When an O atom (bonded to 2 In, 1 Ga and 1 Zn; 3.54 Å from the defect) at interstitial H (charge -1; as H on metal; nearest metals Zn at 1.7 Å, In at 1.9 Å, Zn at 2.9 Å, Zn at 3.4 Å and Ga at 3.5 Å) in amorphous InGaZnO_x (In/Ga/Zn molar ratio 2/1/3) is calculated with DFT (r2SCAN) (remark: not checked against measurements; a learned potential made the glass; usually not the lowest form at this charge; includes a lasting rearrangement of the glass; without the cell's charged background, about 0.2 eV higher per unit of positive charge; with the core hole its sign may differ), the ΔEB(O 1s, initial state) with respect to the pristine-film O average is -0.25 eV and the defect-induced initial-state shift in the O 1s binding energy of the same atom is 0.00 eV. We ran rev-vdW-DF2//r2SCAN+rVV10 on the etch step F2(g) → 2 F (each on 1 Si) (F2 breaking its F-F bond) on Si(111)-(2×2) in the adatom/rest-atom reconstruction, adsorbate-free (1.54 nm² slab cell) (remark: not checked against measurements) and found that its energy of reaction, separated reactants to product is -9.06 eV.